Computed values

formula	space group	case	functional	result
hexagonal Ni4InSb	P-6m2, no. 187	(11-20)-oriented surface, slab thickness = 6.3 Å	vdW-DF-cx	work function φ 4.51 eV
trigonal NaCuCl2	P3m1, no. 156	(11-20)-oriented surface, slab thickness = 8.1 Å	PBE+D2	electron affinity 2.53 eV
Na4TlCl4Br	R-3m	(11-20) surface, 4.1 Å film	GGA-PBEsol	average nearest-neighbor distance 2.679 Å; vertical distance between the film's topmost and bottommost nuclei 2.372 Å; separation of the closest pair of atoms 2.641 Å
orthorhombic Ag2CuAl2	Immm, no. 71	(010)-oriented surface, slab thickness = 3.9 Å	GGA-PBEsol	surface formation energy 1.46 J/m²
monoclinic GaAlS3	Cm, no. 8	-	GGA-PBEsol	formation energy from the elements -0.84 eV/atom
O3-NaRhO2	R-3m, no. 166	neutral H interstitial (H(i)), 28-atom simulation cell	GGA-PBE	M_tot per cell 1 μB; largest single-site spin moment (m_max) 0.560 μB
rhombohedral La2TiBiO6	R3, no. 146	-	GGA-PBEsol	lattice parameter a 5.926 Å; cell length c 15.48 Å
hcp nickel	-	(10-10)-oriented surface, slab thickness = 8.5 Å	r2SCAN+rVV10	density of states within about 0.2 eV of the Fermi energy 1.290 states/eV per atom; spin polarization ratio near the Fermi energy -78.48 %; largest single-site spin moment (m_max) 0.864 μB